| Compound | System | Theory | Remark | Internuclear distance of the tantalum-hydrogen bond [Å] | Smallest bond length d(Ta–Ta) [Å] | Largest bond length d(Ta–Ta) [Å] | Ta–Ge(ads) bond length [Å] |
|---|---|---|---|---|---|---|---|
| bare Ta(110) | surface Ta atom (bonded to H and 10 Ta, and to Ge of the adsorbate; 0.1 Å above the adsorbate-free surface's top heavy atom; one of 2 alike) beside reacted GeH4 (split into GeH (on Ta) and 3 × H (on Ta)), coverage 0.81 per nm² | r2SCAN+rVV10 | other products may be lower | 2.02 | 2.76 | 3.59 | 2.56 |